A defect pair of a C self-interstitial and C-site S in 4H-silicon carbide [P63mc, #186] (at the h site of C, total magnetic moment 0 μ_B for q = +2 and 1 μ_B for q = +1) was studied in r²SCAN (remark: it has rearranged away from the named sites; the pair isn't bound at some charges; such values missed their lab check), where its E(q = +2, Req of q = +1) − E(q = +2, Req of q = +2) equals 0.97 eV, its Huang–Rhys factor in charge state +2, starting from the geometry of charge state +1 equals 20, its ħΩ (charge +2, +2/+1 configuration coordinate) equals 45 meV, its E(q = +1, Req of q = +2) − E(q = +1, Req of q = +1) equals 0.48 eV, its Huang–Rhys factor in charge state +1, starting from the geometry of charge state +2 equals 7.9 and its ħΩ (charge +1, +2/+1 configuration coordinate) equals 55 meV.

Within DD-r2SCAN, a defect pair of an O vacancy and Hf-site Lu in monoclinic hafnium oxide (3-coordinate O site, mean O–Hf bond length 2.08 Å, spin-only moments 0 μB (charge -1) and 1 μB (charge -2)) (remark: the pair isn't bound at some charges; such values missed their lab check) is found to have an E(q = -1, Req of q = -2) − E(q = -1, Req of q = -1) of 0.87 eV, a Huang–Rhys factor in charge state -1, starting from the geometry of charge state -2 of 21, a ħΩ (charge -1, -1/-2 configuration coordinate) of 33 meV and a ħΩ (charge -2, -1/-2 configuration coordinate) of 32 meV.